[AM05] ordered CsK0.5Rb0.5Se0.5S0.5 (No. 24): calculated band gap = 1.95 eV
[GGA-PBEsol] ordered PbHg2Se1.5S1.5 (No. 1) (remark: doubtful: it relaxed to a cell whose proportions differ from the given one's by over 8%): hole conductivity effective mass (directional harmonic mean) = 1.195 mₑ, Hill shear modulus = 7.67 GPa, Young's modulus (Voigt–Reuss–Hill average) = 20.93 GPa, Poisson's ratio from the Hill-averaged bulk and shear moduli = 0.364, aggregate compressional wave velocity V_P = 2.193 km/s
[PET-OMat-S (machine-learned potential)] R-phase BiFeO3, -2% biaxial strain in the (10-10) plane: lowest Γ-point phonon frequency excluding acoustic modes (imaginary reported as negative) = 85.31 cm-1
[r²SCAN] SrLa2SnO6 (No. 148), -1.5% uniaxial strain along [11-20] (remark: without LO-TO splitting): ω_max(Γ) = 631 cm-1